DFT results

We ran PBEsol+D3(BJ) on a neutral As antisite on the Cd site (site 1 of 2) in tetragonal Cd₂SiGeAs₄ [I4̄] (supercell size: 32 atoms, reference: pure elements) (remark: doubtful: it includes the strain energy of another functional's geometry) and found that its defect formation energy is 1.67 eV.
We ran MACE-MPA-0 (machine-learned potential) on the neutral Hf vacancy (site 2 of 2) in monoclinic ordered Hf₀.₇₅Zr₀.₂₅S₂ [C2/m] (supercell size: 24 atoms, reference: pure elements) (remark: doubtful: it includes the strain energy of another functional's geometry) and found that its defect formation energy is 8.99 eV.
We ran PBEsol on a neutral Cu interstitial in orthorhombic KMgP [Cmme] (24-atom supercell, -4.5% in-plane biaxial strain, (110)-oriented in the ordered crystal's frame, pure-element reservoirs) and found that its defect formation energy is 2.69 eV.
We ran r2SCAN on the neutral N vacancy (site 1 of 3) in hexagonal HfZr₃Nb₂N₆ [P6̄m2] (supercell size: 48 atoms, reference: pure elements) and found that its defect formation energy is 3.64 eV.
We ran MACE-MPA-0+D3(BJ) (machine-learned potential) on a neutral Al-on-Sb antisite in Al2PSb [P-4m2] (32-atom cell, from the pure elements) and found that its defect formation energy is 1.58 eV.
When the neutral Co vacancy in tetragonal CoNi₃Si₈ [P4/mmm] (supercell size: 48 atoms, reference: pure elements) is calculated with LDA, the defect formation energy is 3.63 eV.
We ran LAK on a neutral Al vacancy in wurtzite AlN [P63mc] (36-atom cell, Al-rich) (remark: doubtful: it includes the strain energy of another functional's geometry) and found that its defect formation energy is 9.27 eV.
We ran PBEsol on the neutral Th vacancy in orthorhombic ThRu₂B₂ [Fddd] (supercell size: 30 atoms, reference: pure elements) and found that its defect formation energy is 4.60 eV.
We ran LDA on a neutral O interstitial in rhombohedral Zr₃CN [R3c] (supercell size: 30 atoms, reference: pure elements) (remark: doubtful: it includes the strain energy of another functional's geometry) and found that its defect formation energy is -6.04 eV.
When the neutral Mg vacancy (site 3 of 4) in trigonal ordered MgSe₀.₂₅Te₀.₇₅ [P3m1] (32-atom supercell, -1% in-plane biaxial strain, (0001)-oriented in the ordered crystal's frame, pure-element reservoirs) is calculated with LDA, the defect formation energy is 4.73 eV.
When a neutral S vacancy in a sheet of SnS2 (36-atom cell, Sn-rich) is calculated with PBE+D3 (remark: doubtful: it includes the strain energy of another functional's geometry), the defect formation energy is 1.17 eV.
We ran PW91 on a neutral H interstitial in hexagonal NbMoN₂ [P6₃/mmc] (supercell size: 32 atoms, reference: pure elements) (remark: doubtful: it includes the strain energy of another functional's geometry) and found that its defect formation energy is 1.71 eV.
When the neutral Zr vacancy (site 1 of 2) in trigonal HfZr₃Ti₂N₆ [P3̄m1] (supercell size: 48 atoms, reference: pure elements) is calculated with PBEsol, the defect formation energy is 3.15 eV.
When the neutral N vacancy (next to 1 Al and 3 In) in trigonal ordered In₀.₅Al₀.₅N [P3m1] (supercell size: 36 atoms, reference: pure elements) is calculated with r²SCAN+D3(BJ) (remark: doubtful: it includes the strain energy of another functional's geometry), the defect formation energy is 2.54 eV.
We ran PET-OMat-S (machine-learned potential) on a neutral Co antisite on the Ga site in Heusler Co₂MnGa (supercell size: 32 atoms, reference: pure elements) and found that its defect formation energy is 1.38 eV.
We ran PW91 on a neutral Li antisite on the Si site (next to 3 Li and 4 Si) in monoclinic Li₂ZnSi₃ [Cm] (supercell size: 24 atoms, reference: pure elements) (remark: doubtful: it includes the strain energy of another functional's geometry) and found that its defect formation energy is 0.21 eV.
We ran PBEsol on the neutral Cu vacancy (8-fold site) in hexagonal CaCu₅ [P6/mmm] (supercell size: 36 atoms, chemical potential limit: Ca-rich) and found that its defect formation energy is 1.09 eV.
When a neutral Al-on-Sb antisite in InAlPSb [R3m] (28-atom cell, from the pure elements) is calculated with rSCAN (remark: doubtful: it includes the strain energy of another functional's geometry), the defect formation energy is 0.05 eV.
When a neutral Cu interstitial in tetragonal PtS (biaxially strained by -1% in the (001) plane, supercell of 32 atoms, platinum-rich) is calculated with PBE (remark: doubtful: it includes the strain energy of another functional's geometry), the defect formation energy is 1.96 eV.
When a neutral Bi-on-Te antisite (next to 3 Ge) in a sheet of GeBi2Te4 (under +1% of biaxial strain in its plane, 28-atom cell, from the pure elements) is calculated with r2SCAN (remark: doubtful: it includes the strain energy of another functional's geometry), the defect formation energy is 1.01 eV.
We ran RPBE on a neutral Li interstitial in trigonal GeSi₂ [P3m1] (supercell size: 24 atoms, chemical potential limit: Ge-rich) (remark: doubtful: it includes the strain energy of another functional's geometry) and found that its defect formation energy is 0.61 eV.
When a neutral Cu antisite on the Al site in tetragonal Cu₂AlGaSe₄ [I4̄] (supercell size: 40 atoms, reference: pure elements) is calculated with PBE+D3 (remark: doubtful: it includes the strain energy of another functional's geometry), the defect formation energy is 2.37 eV.
We ran MACE-MPA-0 (machine-learned potential) on neutral interstitial Sb in tetragonal ordered AlAs₀.₄Sb₀.₆ [I4̄m2] (supercell size: 30 atoms, reference: pure elements) and found that its defect formation energy is 2.79 eV.
When the neutral N vacancy (site 3 of 4) in monoclinic SiGe₂N₄ [P2₁/m] (supercell size: 28 atoms, reference: pure elements) is calculated with PBE (remark: doubtful: it includes the strain energy of another functional's geometry), the defect formation energy is 3.85 eV.
We ran PBE on the neutral Mn vacancy in K2NiF4-type Sr₂MnO₄ (supercell size: 28 atoms, reference: pure elements) (remark: doubtful: it includes the strain energy of another functional's geometry) and found that its defect formation energy is 8.47 eV.
When a neutral B interstitial in monoclinic ordered W₀.₆Mo₀.₄N [Cm] (supercell size: 30 atoms, reference: pure elements) is calculated with PET-MAD-S 1.6 (machine-learned potential), the defect formation energy is 3.07 eV.
We ran PET-MAD-S 1.6 (machine-learned potential) on the neutral C vacancy (site 3 of 3) in rhombohedral Ti₈C₅ [R3̄m] (supercell size: 26 atoms, chemical potential limit: Ti-rich) and found that its defect formation energy is -0.16 eV.
When a neutral C interstitial in monoclinic TiWAl₆ [C2/m] (supercell size: 24 atoms, reference: pure elements) is calculated with PBE, the defect formation energy is 1.28 eV.
We ran LDA on the neutral Mg vacancy in hexagonal Mg₂PtSi [P6₃/mmc] (supercell size: 32 atoms, reference: pure elements) (remark: doubtful) and found that its defect formation energy is -0.17 eV.
We ran LAK on the neutral In vacancy (site 2 of 5) in orthorhombic Au₄In₇Sb [Amm2] (supercell size: 24 atoms, reference: pure elements) (remark: doubtful: it includes the strain energy of another functional's geometry) and found that its defect formation energy is 0.05 eV.
We ran PBE on the neutral Ta vacancy in cubic Ta₃Ni₂Si [Fd3̄m] (supercell size: 24 atoms, reference: pure elements) (remark: doubtful: it includes the strain energy of another functional's geometry) and found that its defect formation energy is 2.29 eV.
When neutral interstitial S in rhombohedral LaMo₆S₈ [R3̄] (supercell size: 30 atoms, reference: pure elements) is calculated with r2SCAN (remark: doubtful: it includes the strain energy of another functional's geometry), the defect formation energy is 1.85 eV.